Mo6RuAl (space group Pm-3) / vdW-DF-cx (remark: doubtful: the average over energy may be far from the value at the Fermi level itself, and can even change the other way) / DOS near EF (about ±0.2 eV): 1.266 states/eV per atom
SrHg2Sn2 (space group I4/mmm) / GGA-PBEsol / DOS near EF (about ±0.2 eV): 0.285 states/eV per atom
Ni4Zn3Al (space group I4/mmm), at 5 GPa / WC / DOS near EF (about ±0.2 eV): 0.372 states/eV per atom
NiPdZn2As2 (space group P-4m2), +1.5% [100] uniaxial strain, lateral dimensions fixed / GGA-PBEsol / DOS near EF (about ±0.2 eV): 0.345 states/eV per atom / energy difference ΔE with respect to the unstrained lattice: 1.407 meV atom⁻¹ / uniaxial stress (tension positive): 2.049 GPa
CaPtCu4 (space group P-6m2) / DFT-LDA / DOS near EF (about ±0.2 eV): 0.298 states/eV per atom
La2Au (space group P-3m1) / HSE / DOS near EF (about ±0.2 eV): 0.904 states/eV per atom / Hill shear modulus: 9.19 GPa / VRH-averaged elastic modulus E: 24.46 GPa / elastic stiffness constant C11: 34.90 GPa / elastic stiffness constant C12: 9.98 GPa / elastic stiffness constant C13: 19.03 GPa
BaCaN4 (space group C2), -3% isotropic strain within the (001) plane / GGA-PBEsol / DOS near EF (about ±0.2 eV): 0.449 states/eV per atom / energy difference ΔE with respect to the unstrained lattice: 7.815 meV atom⁻¹ / half-trace of the in-plane stress tensor (compression negative): -2.800 GPa
CaMg3Au4 (space group P4/mmm) / r²SCAN / DOS near EF (about ±0.2 eV): 0.313 states/eV per atom
InGeSb (space group Cm), at the lattice parameters of InGeBi / GGA-PBEsol / DOS near EF (about ±0.2 eV): 0.572 states/eV per atom / average vF: 8.850 10⁵ m/s
BaRu2GeAs (space group I4mm) / r²SCAN / DOS near EF (about ±0.2 eV): 0.451 states/eV per atom / directionally averaged bare plasma frequency: 3.420 eV / basal-plane Drude plasma energy ħω_p: 3.044 eV / intraband plasma frequency ωp (E ∥ c): 4.070 eV / direction-averaged ρλ: 20.41 10⁻¹⁶ Ω m² / (ρλ)_ab: 26.00 10⁻¹⁶ Ω m²
A15 Fe, +2.4% isotropic strain within the (001) plane / GGA-PBEsol / DOS near EF (about ±0.2 eV): 1.259 states/eV per atom / spin polarization near EF: 36.47 % / maximum atom-resolved spin moment: 2.207 μB / energy difference ΔE with respect to the unstrained lattice: 17.82 meV atom⁻¹ / half-trace of the in-plane stress tensor (compression negative): 10.24 GPa; vs expt.: unstrained Fe (fcc, Fm-3m): ordered moment = 0.7 μB (for Fe, metastable fcc phase)
Ru2B3 (space group P63/mmc) / SCAN+rVV10 / DOS near EF (about ±0.2 eV): 0.173 states/eV per atom
ZrAg2In (space group P2/m) / vdW-DF / DOS near EF (about ±0.2 eV): 0.502 states/eV per atom / average vF: 5.072 10⁵ m/s
Ti2AlCu (space group P4/mmm) / GGA-PBEsol / DOS near EF (about ±0.2 eV): 1.146 states/eV per atom / average vF: 3.034 10⁵ m/s
Mo3SSe3Te2 (space group P3m1) / r2SCAN+SOC / DOS near EF (about ±0.2 eV): 0.313 states/eV per atom
Ti5VNiPd (space group Pmm2), +3% biaxial strain in the (100) plane / GGA-PBEsol / DOS near EF (about ±0.2 eV): 1.180 states/eV per atom / energy difference ΔE with respect to the unstrained lattice: 22.05 meV atom⁻¹ / half-trace of the in-plane stress tensor (compression negative): 7.506 GPa